First-principles data

Compound; Space group; Case; Functional; Volume [Å³ per atom]
Co₂PtNi; Pmmm, no. 47; -; PBEsol; 11.7
InBrI2; P-1; at 4 GPa; HSE06+D3; 32.4
CaMgCo₄; F-43m, no. 216; -; SevenNet-0 (machine-learned potential); 14.4
BaNiCu₂; R3m, no. 160; -1% (0001) biaxial strain; r2SCAN; 20.2